First-principles data

the reaction Al(C2H5)2(acac)* → Al(C2H5)(acac)* + C2H5* on Al/Ru-terminated RuAl(110) (acac: acetylacetonate) was studied in rev-vdW-DF2 (remark: this method missed its lab check), where its activation energy (Ea) relative to the adsorbed reactant state equals 0.07 eV and its saddle-point energy with respect to the gaseous reactant equals -2.47 eV.
Within r2SCAN+rVV10//rev-vdW-DF2, Si2Cl6(ads) → SiCl2SiCl3(ads) + Cl(ads) on TaSi2(10-12) (Si termination, Si precoverage 11.8 nm⁻²) (periodic surface cell of 1.53 square nanometres) (remark: the same calculation in rev-vdW-DF2 missed its lab check on clean surfaces' barriers) is found to have an activation energy (Ea) relative to the adsorbed reactant state of 0.77 eV, a saddle-point energy with respect to the gaseous reactant of 0.10 eV and a difference in gas-referenced transition-state energy between the covered and clean surfaces (covered − clean) of 0.23 eV.
SiHF2* dissociation to SiF2* + H* at the (111) surface of platinum was studied in rev-vdW-DF2 (remark: this method missed its lab check; the saddle is mainly another motion than the bond's breaking), where its activation energy (Ea) relative to the adsorbed reactant state equals 0.06 eV.
Within optB88-vdW//rev-vdW-DF2, CHCHCCCHCHCCH(a) → CHCCHCHCC(a) + C2H2(a) on the rhodium (100) surface (remark: the same calculation in rev-vdW-DF2 missed its lab check) is found to have an activation energy (Ea) relative to the adsorbed reactant state of 1.11 eV.
CH3CH2I* → C2H5* + I* on Ru(0001) precovered with 4.9 × 10¹⁴ C2H5 cm⁻² (periodic surface cell of 1.02 square nanometres) was studied in r2SCAN+rVV10//rev-vdW-DF2 (remark: the same calculation in rev-vdW-DF2 missed its lab check on clean surfaces' barriers; the layer has a lower arrangement that the search missed; the program warned about an electronic state; the search may have missed a lower arrangement of the layer), where its activation energy (Ea) relative to the adsorbed reactant state equals 0.28 eV, its reverse activation energy relative to the separately adsorbed products equals 2.02 eV and its difference in gas-referenced transition-state energy between the covered and clean surfaces (covered − clean) equals 0.76 eV.
the reaction TaHCp2(NH)* → TaHCp2* + NH* on N-terminated ε-TaN(10-11) was studied in rev-vdW-DF2 (remark: this method missed its lab check), where its activation energy (Ea) relative to the adsorbed reactant state equals 0.69 eV.
the reaction Mo(C6H6)2* → Mo(C6H6)* + C6H6* on Mo(321) precovered with 10.8 NH per nm² (1.67 nm² cell) was studied in r2SCAN+rVV10//rev-vdW-DF2 (remark: the same calculation in rev-vdW-DF2 missed its lab check on clean surfaces' barriers; an adsorbed state may be short-lived; it may split as it lands; a lower path may have been missed), where its activation energy (Ea) relative to the adsorbed reactant state equals 1.15 eV.
HCN(ads) → CH(ads) + N(ads) on Al-terminated NiAl(100) was studied in RPBE//rev-vdW-DF2, where its activation energy (Ea) relative to the adsorbed reactant state equals 1.36 eV and its saddle-point energy with respect to the gaseous reactant equals -0.35 eV.
Within r2SCAN+rVV10//rev-vdW-DF2, CH2CHCHC* dissociation to CHCHCHC* and H* on NiSi(010) with mixed Ni/Si termination (indexed with b < a < c) (remark: the same calculation in rev-vdW-DF2 missed its lab check) is found to have an activation energy (Ea) relative to the adsorbed reactant state of 0.93 eV.
Within optB88-vdW//rev-vdW-DF2, the reaction CC(O)CCHO* → CC(O)CCO* + H* on Ir(100) (remark: the same calculation in rev-vdW-DF2 missed its lab check) is found to have an activation energy (Ea) relative to the adsorbed reactant state of 1.15 eV.
the reaction AlH2(iPr-amd)* → AlH2* + iPr-amd* on Al/Cu-terminated η2-CuAl(001) (axes b < c < a) (iPr-amd: N,N'-diisopropylacetamidinate) was studied in r2SCAN+rVV10//rev-vdW-DF2 (remark: the same calculation in rev-vdW-DF2 missed its lab check; the barrier may be too low, as DFT didn't follow the whole path), where its activation energy (Ea) relative to the adsorbed reactant state equals 0.98 eV and its saddle-point energy with respect to the gaseous reactant equals -1.52 eV.
CH3NC(CH3)O* dissociation to CH3C(O)NCH2* + H* at the (0001) surface of cobalt was studied in optB88-vdW//rev-vdW-DF2 (remark: the same calculation in rev-vdW-DF2 missed its lab check), where its activation energy (Ea) relative to the adsorbed reactant state equals 0.79 eV.
the reaction AlH3(N(CH3)3)* → AlH2(N(CH3)3)* + H* on Al-terminated γ-TiAl(110) precovered with 8.8 CH3 per nm² (periodic surface cell of 1.37 square nanometres) was studied in RPBE//rev-vdW-DF2 (remark: the surface itself rearranges; the layer rearranges into a lower form than its reference; it may split as it lands; counts from the reactant's rearranged layer; the search may have missed a lower arrangement of the layer; may include a further rebuilding of the surface; the layer is metastable), where its activation energy (Ea) relative to the adsorbed reactant state equals 0.91 eV.
the reaction Si3H8* → SiH3SiH2* + SiH3* on Ni-terminated δ-Ni2Si(100) (axes b < a < c) precovered with 5.7 Cl per nm² (1.05 nm² cell) was studied in RPBE//rev-vdW-DF2 (remark: an adsorbed state may be short-lived; it may split as it lands; only an estimate, as no saddle converged), where its activation energy (Ea) relative to the adsorbed reactant state equals 1.30 eV.
the reaction Hf(N(CH3)2)2CpN* → Hf(N(CH3)2)CpN* + N(CH3)2* on Hf/N-terminated HfN(100) was studied in optB88-vdW//rev-vdW-DF2 (remark: the same calculation in rev-vdW-DF2 missed its lab check), where its activation energy (Ea) relative to the adsorbed reactant state equals 0.37 eV.
(CH3)2NNH2* dissociation to CH3N(CH2)NH2* + H* at the (111) surface of nickel was studied in RPBE//rev-vdW-DF2, where its activation energy (Ea) relative to the adsorbed reactant state equals 0.79 eV and its saddle-point energy with respect to the gaseous reactant equals 0.62 eV.
the dissociation of adsorbed SiClF3 into adsorbed SiF3 and adsorbed Cl on the Si-terminated (021) surface of ZrSi2 (c < a < b setting) was studied in optB88-vdW//rev-vdW-DF2 (remark: the same calculation in rev-vdW-DF2 missed its lab check; DFT didn't follow the whole path), where its activation energy (Ea) relative to the adsorbed reactant state equals 0.57 eV and its saddle-point energy with respect to the gaseous reactant equals 0.24 eV.
Within rev-vdW-DF2, the elementary step *SiHBr2 → *SiHBr + *Br on tetragonal-phase MoSi2(110) with mixed Mo/Si termination (remark: this method missed its lab check; the saddle has no imaginary mode on a rigid slab; the saddle is mainly another motion than the bond's breaking) is found to have an activation energy (Ea) relative to the adsorbed reactant state of 0.27 eV.
the reaction Ti(N(CH3)2)3(Cp)* → Ti(CH3NCH2)(N(CH3)2)2(Cp)* + H* on Si-terminated C54-TiSi2(111) precovered with 3.3 N(CH3)2 per nm² (periodic surface cell of 1.82 square nanometres) was studied in optB88-vdW//rev-vdW-DF2 (remark: the same calculation in rev-vdW-DF2 missed its lab check on clean surfaces' barriers; the surface itself rearranges), where its activation energy (Ea) relative to the adsorbed reactant state equals 1.38 eV and its saddle-point energy with respect to the gaseous reactant equals 0.42 eV.
Within RPBE//rev-vdW-DF2, the reaction Ru(acac)2(CO)2* → Ru(acac)2(CO)* + CO* on Ru/Si-terminated CsCl-type RuSi(110) (acac: acetylacetonate) (remark: the reactant is unbound in this method, so this means little) is found to have an activation energy (Ea) relative to the adsorbed reactant state of 0.19 eV.
WOI3* dissociation to WI3* + O* at the (110) surface of tungsten was studied in optB88-vdW//rev-vdW-DF2 (remark: the same calculation in rev-vdW-DF2 missed its lab check; further bonds break past the saddle), where its activation energy (Ea) relative to the adsorbed reactant state equals 0.19 eV.
Within RPBE//rev-vdW-DF2, the reaction SiH3CH3* → SiH2CH3* + H* on Si-terminated CoSi2(111) precovered with 1.8 PF3 per nm² (1.12 nm² cell) (remark: the reactant is unbound in this method, so this means little) is found to have an activation energy (Ea) relative to the adsorbed reactant state of 0.69 eV.
Within rev-vdW-DF2, the reaction Si3H8* → SiH3SiH2* + SiH3* on Co/Si-terminated CoSi(100) precovered with 0.6 iPr-dad per nm² (1.56 nm² cell, iPr-dad: 1,4-diisopropyl-1,4-diazabutadiene) (remark: this method missed its lab check on clean surfaces' barriers; an adsorbate has partly split; an adsorbed state may be short-lived; it may split as it lands) is found to have an activation energy (Ea) relative to the adsorbed reactant state of 0.38 eV.
Within optB88-vdW//rev-vdW-DF2, the reaction Cu(P(CH3)3)(acac)* → Cu(CH3C(O)CHC(CH2)O)(P(CH3)3)* + H* on Al/Cu-terminated θ-CuAl2(101) (acac: acetylacetonate) (remark: the same calculation in rev-vdW-DF2 missed its lab check; only an estimate, as no saddle converged) is found to have an activation energy (Ea) relative to the adsorbed reactant state of 0.86 eV and a saddle-point energy with respect to the gaseous reactant of -2.00 eV.